| formula | space group | case | method | result | experiment |
|---|---|---|---|---|---|
| alpha-iron tetraphosphide | P21/c | - | HSE06 | theoretical least direct gap 2.14 eV | band gap = 0.32 eV (monoclinic, 300 K, thermal gap, twice the resistivity activation energy, resistivity vs temperature) |
| Ca2LaGa3ZrSi2O14 | C2 | - | HSE06 | electronic permittivity 3.21; lowest optical vibration at Γ 52 cm⁻¹; highest vibration at Γ, with the longitudinal shift 1035 cm⁻¹ | - |
| NaLuSiO4 | Pnma | - | DD-r2SCANH with spin-orbit coupling | excess of the least direct gap over the band gap by DD-r2SCANH 0.06 eV | - |
| VZn | Cmme | - | r2SCAN | net moment 0.00 μB/atom | - |
| triclinic Sn8W8O33 | P1 | neutral vacant oxygen site | r2SCAN+U | change of the net moment by a vacancy 0.00 μB | - |
| hexagonal Mo2N3 | P63/mcm | (0001) facet, slab: large | r2SCAN | adsorption energy of H by r2SCAN -2.10 eV | - |
| trigonal Ni2Se3 | P-31c | - | r2SCAN+rVV10 | density 6.84 g/cm³; energy above competing phases 30 meV/atom; cohesive energy 3.92 eV/atom; states at Fermi level 0.43 per eV per atom | - |
| LaY3Hf2Ta2N10 | Pm | - | r2SCAN | shear modulus 107 GPa; Young's modulus 269 GPa | - |